DFT results

F-43m InAs host with mercury incorporated at 1.56% of the indium lattice positions (2.8×10²⁰ cm⁻³), neutral dopant in a periodic supercell, lattice parameters fixed at undoped r2SCAN+rVV10 values, -43m site symmetry / r2SCAN meta-GGA (remark: not checked against measurements) / mean nearest-neighbour distance of mercury 2.628 angstrom / deviation of the mercury position from the ideal site 0.00 angstrom / average distance from the original host atom to its nearest neighbors before substitution 2.634 angstrom